DFT results

When (H3O)BF4 (R3) is calculated with the Bethe-Salpeter equation for an X-ray absorption spectrum (on r2SCAN's bands), the σ_abs at the first B K-edge XAS peak (BSE) is 17.275 Mb.